bare CoSi2(111) slab whose topmost trilayer is Si–Co–Si, W atom (in Cl5W; bonded to 5 Cl, and to Co and Si of the surface) of reacted WCl6 (split into Cl5W (on Co and Si) and Cl (on Si)), areal coverage of 0.91 per square nanometer / r2SCAN+rVV10 (remark: other products may be lower) / shortest W-Cl bond distance: 2.27 angstrom / max. W-Cl bond distance: 2.57 angstrom / W–Co bond length to the surface: 2.41 angstrom / W–Si bond length to the surface: 2.97 angstrom / z − z(top heavy atom of the adsorbate-free surface): 2.1 angstrom